DFT results

crystal, symmetry, case, functional, remark, result, experimental value
wurtzite silver bromide, -, -, DFT-r2SCAN, -, total (electronic + ionic) dielectric constant 6.3, AgBr (phase not stated): static permittivity 12.5 (low-frequency)
Al2In2Ba, #44, +3.6% biaxial strain in the (001) plane, DFT-PBE, -, density of states N(E) averaged over approximately E_F ± 0.2 eV 0.348 states/eV per atom, -
TaTiBa2O6, #123, on the lattice of Ba2HfTaO6, DFT-PBE, -, average nearest-neighbor distance ⟨d_NN⟩ 2.216 Å; ⟨d⟩ from the Ti site to its 6 NNs 2.097 Å, -
AlZn2Cu3, #123, -, PET-OMat-S (machine-learned potential), without LO-TO splitting, highest Γ-point phonon frequency 282 cm⁻¹, -